DFT results

[r2SCAN] In4NPAs2 (P3m1), under an applied pressure of 1 GPa: calculated Eg = 0.00 eV
[Stillinger-Weber (force field)] Cd3HgSeTe3 (P3m1): G_VRH = 20.32 GPa, Young's modulus (Voigt–Reuss–Hill average) = 53.01 GPa, elastic tensor component C11 = 73.64 GPa, elastic tensor component C12 = 32.36 GPa, elastic tensor component C13 = 29.03 GPa, elastic tensor component C33 = 77.58 GPa